bixbyite indium(III) oxide (Ia3̄), (Zn_In + Hᵢ) complex, on the In site with 6 O neighbours at a mean 2.19 Å, net spin 1 μB at charge +1 and 0 μB at charge 0, in a metastable form at charge 0 by DD-r²SCAN (remark: the carrier changes its orbital on the way; the host also self-traps holes; from an extrapolated curve; such barriers missed their lab check, and real ones can be far lower) -> classical barrier for hole capture at charge state 0 (configuration-coordinate diagram) 0.00 eV